Calculated properties

r2SCAN+rVV10 gives an unsupported 3-cation-layer (011) slab cleaved from ferroelectric o-ZrO2 (Pca21) (polar axis along c, clean surfaces, labeled by the as-cut polarization) (remark: not checked against measurements; the film left that phase as it relaxed, and what it became depends on the search) a mean cation Bader charge in cation layer 1 (counted from the polarization's positive face) of 2.59 e, a mean cation Bader charge in cation layer 2 (counted from the polarization's positive face) of 2.64 e and a mean cation Bader charge in cation layer 3 (counted from the polarization's positive face) of 2.59 e.
r2SCAN+rVV10 gives a slab model of the monoclinic HfO2 (-111) surface (P21/c, free-standing, 5 cation layers) (H2O uptake: 3 per 44 Å² per face) (remark: not checked against measurements) a mean cation Bader charge in cation layer 1 (counted from the surface, mean of both faces) of 2.66 e, a mean cation Bader charge in cation layer 2 (counted from the surface, mean of both faces) of 2.65 e and a mean cation Bader charge in cation layer 3 (counted from the surface, mean of both faces) of 2.66 e.
r2SCAN+rVV10 gives a slab model of the monoclinic Hf0.5Zr0.5O2 (100) surface (P21/c, free-standing, 6 cation layers) (Hf and Zr planes interleaved one by one, top and bottom faces each gaining 1 O as peroxide per 27 Å² cell) (remark: not checked against measurements) a mean cation Bader charge in cation layer 1 (counted from the face with the higher vacuum level) of 2.58 e, a mean cation Bader charge in cation layer 2 (counted from the face with the higher vacuum level) of 2.65 e, a mean cation Bader charge in cation layer 3 (counted from the face with the higher vacuum level) of 2.66 e, a mean cation Bader charge in cation layer 4 (counted from the face with the higher vacuum level) of 2.66 e, a mean cation Bader charge in cation layer 5 (counted from the face with the higher vacuum level) of 2.66 e and a mean cation Bader charge in cation layer 6 (counted from the face with the higher vacuum level) of 2.59 e.